{"compound": "Cd6HgS6Se", "space_group": "R3m", "method": "PET-OMat-S (machine-learned potential)", "enthalpy of formation [eV atom⁻¹]": -0.57}
{"compound": "ZrNbAlC", "space_group": "P63mc", "method": "SevenNet-0 (machine-learned potential)", "V/N [Å3/atom]": 16.1}
{"compound": "KCs2F3", "space_group": "I4/mmm", "method": "DFT-PBEsol", "enthalpy of formation [eV atom⁻¹]": -2.39}
{"compound": "YTiNO2", "space_group": "I212121", "method": "r2SCAN+D3(BJ)-ATM", "enthalpy of formation [eV atom⁻¹]": -3.01}
{"compound": "Sn3Se2Te4", "space_group": "P-3m1", "system": "on the lattice of Zr3Se2Te4", "method": "rVV10", "remark": "without LO-TO splitting", "highest optical phonon frequency at Γ [cm-1]": 214}
{"compound": "Sc2MoGa3", "space_group": "R-3m", "method": "SCAN", "DOS within ~0.4 eV of EF [states/eV per atom]": 0.641}
{"compound": "RbCsTl2BrCl3", "space_group": "Pm", "method": "DFT-r2SCAN", "mean distance d_avg of the 6 nearest atoms from the Cs site [Å]": 3.449}
{"compound": "Au2AgZn", "space_group": "C2/m", "method": "SevenNet-0 (machine-learned potential)", "remark": "doubtful: it relaxed to a cell whose proportions differ from the given one's by over 8%", "lowest zone-center optical phonon frequency (negative if imaginary) [cm-1]": 50.76}
{"compound": "Hg4SSe2Te", "space_group": "Cmmm", "method": "SevenNet-l3i5 (machine-learned potential)", "polycrystalline shear modulus in the Voigt-Reuss-Hill approximation [GPa]": 14.09, "isotropic Young's modulus in the Voigt–Reuss–Hill (VRH) scheme [GPa]": 39.08, "Poisson's ratio (Voigt–Reuss–Hill average)": 0.387, "aggregate compressional wave velocity VP [km/s]": 2.855, "polycrystalline shear wave velocity [km/s]": 1.228, "θD from the mean sound velocity [K]": 141.5}
{"compound": "PtCu2Al", "space_group": "Pmm2", "method": "PET-OMat-S (machine-learned potential)", "remark": "without LO-TO splitting", "highest optical phonon frequency at Γ [cm-1]": 295}
{"compound": "InAl2NP2", "space_group": "Imm2", "method": "DFT-PBEsol", "enthalpy of formation [eV atom⁻¹]": -0.52}
{"compound": "Zr3Ti3Ge2As", "space_group": "P-62m", "method": "PET-MAD-S 1.6 (machine-learned potential)", "remark": "without LO-TO splitting", "highest optical phonon frequency at Γ [cm-1]": 286}